Calculated properties

Mn2Sc2O7 [Fd-3m] by TM => largest atomic spin magnetic moment 2.774 Bohr magnetons
MgYAuCu [F-43m], Ni substituting for Au, 1 in 8 by GGA-PBEsol => substitution energy E_sub 1.17 eV
InSc2N3 [P4/nmm], (0 0 1) surface plane, film thickness 13.6 Å by GGA-PBEsol => ionization potential (IP) 4.20 eV
Mn2In3 [P4/m] by r2SCAN meta-GGA (remark: not the ground state) => formation energy per atom 0.03 eV per atom